Simulation summary

orthorhombic GeRuO4 [Cmmm, no. 65]
functional: r2SCAN meta-GGA
bulk modulus B: 262 GPa

orthorhombic Sn2PdTl2Cs2Te9 [Fmmm, no. 69]
functional: r2SCAN+rVV10
bulk modulus B: 23 GPa